Simulation summary

1. Ba₂S₅W (I4mm, #107): r2SCAN with spin–orbit coupling bandgap (r2SCAN, SOC included) 0.67 eV
2. CsKPoO3 (P-3m1): r2SCAN with spin–orbit coupling bandgap (r2SCAN, SOC included) 3.54 eV
3. AsH₉N₂O₄ (P2₁/c, #14): r2SCAN with spin–orbit coupling bandgap (r2SCAN, SOC included) 4.85 eV
4. Ag₅F₆Li (C2/m, #12): r2SCAN with spin–orbit coupling bandgap (r2SCAN, SOC included) 0.34 eV
5. Ca₄H₆O (P4₂/nmc, #137): r2SCAN with spin–orbit coupling bandgap (r2SCAN, SOC included) 3.56 eV
6. FrGa3Cl8 (C2/m): r2SCAN with spin–orbit coupling bandgap (r2SCAN, SOC included) 4.41 eV
7. Cl₂Na₅PS₄ (Amm2, #38): r2SCAN with spin–orbit coupling bandgap (r2SCAN, SOC included) 3.13 eV
8. C₄H₂N₅O₆Rb (Pc, #7): r2SCAN with spin–orbit coupling bandgap (r2SCAN, SOC included) 3.07 eV